{"compound": "clean W(110) surface after addition of 10.6 O/nm²", "system": "recoil ejection of O from the surface, outermost surface O, 3-fold coordinated to W, one run after a 7.486 eV kick straight out along the normal, lateral cell area 0.85 nm², 0 K", "method": "r2SCAN molecular dynamics", "E_kin,⊥ of the O atom at 5.9 fs [eV]": 5.67, "E_kin,⊥ of the O atom at 13.4 fs [eV]": 2.73, "E_kin,⊥ of the O atom at 24.58 fs [eV]": 1.29, "E_kin,⊥ of the O atom at 37.37 fs [eV]": 0.73, "E_kin,⊥ of the O atom at 58.37 fs [eV]": 0.44}